First-principles data

compound & symmetry & case & functional & result \\
\hline
CsGeOF & No. 33 & gallium replacing germanium (GaGe) & r²SCAN, against HSE06's band edges & donor depth below E$_{c}$ 2.42 eV; acceptor level above the VBM 1.89 eV; deepest defect transition level, from the nearer of the VBM and CBM 1.89 eV \\
CaY$_{2}$O$_{4}$ & No. 227 & copper interstitial defect ($\mathrm{Cu_{i}}$) & r²SCAN, against HSE06's band edges & donor depth below E$_{c}$ 1.05 eV; deepest defect transition level, from the nearer of the VBM and CBM 1.77 eV; acceptor level above the VBM 5.27 eV \\